We ran r2SCAN on the (11-20) surface of Ti5BSb3 (space group P63/mcm) and found that its electron work function is 4.32 eV.
When the (100) surface of ErNiSn4 (space group Cmmm) (no spin) is calculated with r2SCAN, the electron work function is 4.12 eV.
When the (010) surface of La3Cu2In3 (space group Cmcm) is calculated with r2SCAN, the electron work function is 2.78 eV.
We ran r2SCAN+rVV10 on the (131) face of Rb2Sb3Te6 (space group C2/m) and found that its electron work function is 4.44 eV.
When the (001) face of La2CoC (space group Immm) is calculated with r2SCAN, the electron work function is 2.95 eV.
We ran r2SCAN on the (11-20) surface of VFe3Al2 (space group P-3m1) and found that its electron work function is 4.68 eV.
We ran r2SCAN on the (100) surface of Ti3P (space group P42/n) and found that its electron work function is 3.55 eV.
When the (010) surface of Zr3GeC (space group Cmcm) is calculated with r2SCAN, the electron work function is 4.53 eV.